| formula | symmetry | method | remark | E_form [eV/atom] |
|---|---|---|---|---|
| LaYGa2 | Amm2, #38 | PBEsol+SOC | doubtful: it includes the strain energy of another functional's geometry | -0.62 |
| ordered NbAs0.25P0.75 | C2, #5 | PBEsol | - | -1.01 |
| AlGeS2 | R-3m | r2SCAN | - | -0.63 |
| Sr2AuN | R3m, #160 | r2SCAN | - | -0.76 |